With r²SCAN+rVV10, we obtain for a surface Si atom (bonded to 3 Si, and to Cl of the adsorbate; 0.3 Å below the adsorbate-free surface's top heavy atom; one of 2 alike) beside reacted WCl5 (split into Cl3W (on Si) and 2 × Cl (on Si)) on bare Si(100), with buckled dimers (p(2×2)) (coverage 0.85 per nm²) (remark: other products may be lower) a d_min(Si–Si) of 2.37 angstrom, a Si-Si bond length (max) of 2.43 angstrom and a bond length between surface Si and adsorbate Cl of 2.07 angstrom.